Calculated properties

According to LDA, a bilayer of α-In2Se3-type Ga2Se3 (fourfold side up) on α-In2Se3-type Ga2Se3 (fourfold side down) midway between AbBcA BaCcB and AbBcA CbAaC stacking (stacking written from the bottom layer up, anion sites capitalized) (remark: not checked against measurements) has a ΔE vs. AbBcA BaCcB stacking of 18.79 meV per unit cell and a distance from the top atomic plane of the lower layer to the bottom atomic plane of the upper layer of 3.126 Å.
At the optB88-vdW//r2SCAN+rVV10 level, the reaction [C2F3O2]* + HfCl4 → Cl* + [C2F3O2]HfCl3* at a full inhibitor layer of CF3COOH (bound by CF3COOH → C2O2F3* + ½ H2; 6.1 per nm²), less one molecule per cell, on clean (111) surface of copper (slab cell with a surface area of 1.48 nm²) (remark: not checked against measurements) shows a final-state energy with products adsorbed, relative to reactants at infinite separation of -1.17 eV.
According to r2SCAN, O-deficient orthorhombic Pca2_1 HfO2 with uncompensated vacancies on 3.12% of the O sites (Hf32O62 supercell, +2% biaxial strain in the (001) film plane, monodomain, long axis in direction 1 and fluorite-referenced polarization in direction 3) (remark: not checked against measurements) has an elastic tensor component C44 of 90 GPa, an elastic tensor component C55 of 72 GPa and an elastic tensor component C66 of 112 GPa.
According to RPBE//rev-vdW-DF2, BO on Ru(0001) (remark: the same calculation in rev-vdW-DF2 missed its lab check) has an energy of formation from BH3(g), H2O(g) and H2(g) of -1.65 eV.
According to HSE06 on r2SCAN geometries, an In atom (neighbours O at 2.04, 2.05, 2.05, 2.24 and 2.51 Å; nearest metal Ga at 3.22 Å; 2.28 Å from the defect) at an O vacancy (charge +2; the missing O was bonded to 3 In and 1 Zn; nearest metals In at 2.3 Å, In at 2.7 Å, Zn at 2.7 Å, In at 2.8 Å and In at 3.4 Å) in amorphous In-Ga-Zn oxide (In:Ga:Zn = 5:1:3) (remark: such values missed their lab check, which had only other elements; a learned potential made the glass; includes a lasting rearrangement of the glass) has an indium-115 quadrupolar coupling C_Q of 380 MHz and an EFG asymmetry parameter η of 0.60.
At the r2SCAN-D4//ωB97X-D3(BJ) level, electron ionization of gaseous Ta(SH)2 with neutral loss of Ta(SH) to leave SH⁺ and 2 free electrons (remark: not checked against measurements; a ground state's spin is unsure) shows a thermodynamic threshold energy at 0 K of 14.39 eV.
At the optB88-vdW//r2SCAN+rVV10 level, aniline adsorbed on bare NiSi(010) surface, indexed in Pnma with b as the shortest axis (slab cell with a surface area of 1.13 nm²) (remark: not checked against measurements; the slab has a lower form) shows a ΔE_ads for the molecularly adsorbed state (negative = stable) of -1.82 eV.
At the rev-vdW-DF2 level, the sublimation 1/2 Os2(C5HF6N2)2(CO)6(s) → OsC8F6HN2O3(g) (C5HF6N2 has SMILES FC(F)(F)c1cc(C(F)(F)F)[n-]n1) (molecular crystal, space group P-421m, 2 formula units per primitive cell) (remark: this method missed its lab check on differences between like compounds) shows a zero-point energy difference (gas − solid) of -8.8 kJ mol⁻¹.
According to RPBE//rev-vdW-DF2, the reaction H2* → 2 H* on Rh(111) precovered with 2.5 (EtCp) per nm² (1.57 nm² cell) (remark: not checked against measurements; an adsorbed state may be short-lived; it may split as it lands) has a reaction energy for separately adsorbed reactants and products of -0.55 eV.
At the PBE0-D3(BJ)/SMD//B3LYP-D4 level, the aqueous cleavage of the Si-N bond of SiCl(OH)2-NHSiH3 (a cluster model of nitride with leftover Cl) by OH⁻ (microsolvated by 3 extra waters, 1 mol/L etchant, associative route) (remark: this method missed its lab check) shows a relative Gibbs energy of the pre-reactive complex (25 °C, separated reactants as zero) of -23.7 kJ mol⁻¹, a G_rel of the Si–O bond-forming, H-transfer transition state TS1 (25 °C, zero at separated reactants) of 40.1 kJ mol⁻¹, a ΔG_IM relative to the sum of the isolated reactants (adduct intermediate, T = 25 °C) of -19.6 kJ mol⁻¹, a ΔG_TS2 (Si-N breaking + 2 H transfers, T = 25 °C, relative to the free reactants) of 43.2 kJ mol⁻¹ and a ΔG_PC relative to isolated reactants (T = 25 °C) of -51.5 kJ mol⁻¹.
At the LDA on r2SCAN+rVV10 geometries level, a wurtzite Al0.67Sc0.33N(0001) film sandwiched between two Ir(111) electrodes under short-circuit boundary conditions (MFM stack with abrupt interfaces, single-domain FE of 8 cation layers, lower-fraction cation in ordered zigzag chains, FCC iridium strained to the FE lattice) (remark: not checked against measurements) shows an electric field in the film perpendicular to the interfaces (positive in the polarisation direction) of 2.3 MV/cm.
According to r2SCAN-D4//ωB97X-D3(BJ), the electron-impact fragmentation of Nb(O)H gas into the cation NbO⁺ and the atomic anion H⁻ (remark: not checked against measurements) has a thermodynamic threshold energy at 0 K of 9.46 eV.